Calculations on tetragonal RbSrSb(100) surface (P4/nmm, tetragonal) (8.4 Å film) with vdW-DF2 yield a surface energy σ of 0.5 J/m².
With DFT (PBEsol), we obtain for the (001) surface of PdNiSn4 (P21/c) (10.2 Å film) a surface energy σ of 0.5 J/m².
With r2SCAN meta-GGA, we obtain for trigonal Ti2V4W3(10-10) surface (P-3m1, trigonal) (11.3 Å film) (remark: doubtful: a missing or small moment may come from starting with too little spin, or none) a surface energy σ of 3.0 J/m².
With DFT (PBEsol), we obtain for rhombohedral ordered In0.5Ga0.5S0.25Te0.75(11-20) surface (R3m, rhombohedral) (6.2 Å film) a surface energy σ of 0.4 J/m².
Calculations on trigonal ordered Mg0.5Cd0.25Hg0.25Te(11-20) surface (P3m1, trigonal) (6.9 Å film) with SOGGA (remark: doubtful: it includes the strain energy of another functional's geometry) yield a surface energy σ of 0.3 J/m².
Calculations on cubic CaInF6(001) surface (Fm-3m, cubic) (17.2 Å film) with DFT-LDA (remark: doubtful: it includes the strain energy of another functional's geometry) yield a surface energy σ of 0.4 J/m².
Calculations on orthorhombic SrLaIr2Ge4(010) surface (Amm2, orthorhombic) (11.0 Å film) with DFT (PBEsol) yield a surface energy σ of 1.2 J/m².
With SevenNet-0 (machine-learned potential), we obtain for rhombohedral RbRuF6(11-20) surface (R-3m, rhombohedral) (11.7 Å film) a surface energy σ of 0.1 J/m².
Calculations on orthorhombic ordered Sn0.4Ge0.6Se0.2Te0.8(100) surface (Imm2, orthorhombic) (8.4 Å film) with PET-OMat-S (machine-learned potential) yield a surface energy σ of 0.2 J/m².
With r2SCAN meta-GGA, we obtain for hexagonal HfAuAl(11-20) surface (P-6m2, hexagonal) (6.6 Å film) a surface energy σ of 1.9 J/m².
With r2SCAN meta-GGA, we obtain for the (111) surface of MoZn3 (Pm-3m) (8.8 Å film) a surface energy σ of 2.0 J/m².
Calculations on monoclinic CoPS(010) surface (P2_1/c, monoclinic) (13.4 Å film) with SG4 (remark: doubtful: it includes the strain energy of another functional's geometry) yield a surface energy σ of 1.7 J/m².
With DFT (PBEsol), we obtain for the (100) surface of Ag3Cu (P4/nmm) (7.1 Å film) a surface energy σ of 1.3 J/m².
With r2SCAN meta-GGA, we obtain for hexagonal NiCu3(11-20) surface (P-6m2, hexagonal) (5.0 Å film) (remark: doubtful: it includes the strain energy of another functional's geometry) a surface energy σ of 2.0 J/m².
With HSE06 hybrid DFT, we obtain for the (11-20) surface of Sr2RhZn (R3m) (6.5 Å film) (remark: doubtful: it includes the strain energy of another functional's geometry) a surface energy σ of 0.7 J/m².
Calculations on tetragonal Ti2TaSi2(101) surface (P4/mbm, tetragonal) (9.0 Å film) with r2SCAN meta-GGA yield a surface energy σ of 2.7 J/m².
Calculations on orthorhombic FrLi2As(010) surface (Pmmn, orthorhombic) (14.1 Å film) with BLYP yield a surface energy σ of 0.2 J/m².
Calculations on the (001) surface of Ag6Al (C2/m) (12.6 Å film) with MACE-MPA-0 (machine-learned potential) yield a surface energy σ of 0.9 J/m².
With r²SCAN+SOC, we obtain for tetragonal BaCa4Zn(110) surface (P4/mmm, tetragonal) (5.4 Å film) (remark: doubtful: it includes the strain energy of another functional's geometry) a surface energy σ of 0.5 J/m².
With HSE12s, we obtain for orthorhombic AuCu2Zn(110) surface (Pmm2, orthorhombic) (6.5 Å film) (remark: doubtful: it includes the strain energy of another functional's geometry) a surface energy σ of 1.0 J/m².
Calculations on tetragonal WCo2Pt(100) surface (I-4m2, tetragonal) (3.7 Å film) with DFT-LDA (remark: doubtful: it includes the strain energy of another functional's geometry) yield a surface energy σ of 3.5 J/m².
With r²SCAN+SOC, we obtain for the (010) surface of HfNbN2 (Pbcm) (10.5 Å film) (remark: doubtful: it includes the strain energy of another functional's geometry) a surface energy σ of 2.2 J/m².
Calculations on trigonal TiTa2WN4(11-20) surface (P3m1, trigonal) (4.3 Å film) with HSE06 hybrid DFT (remark: doubtful: it includes the strain energy of another functional's geometry) yield a surface energy σ of 3.3 J/m².
Calculations on cubic Ti2MoPd(110) surface (Fm-3m, cubic) (4.4 Å film) with HSE12s (remark: doubtful: it includes the strain energy of another functional's geometry) yield a surface energy σ of 2.3 J/m².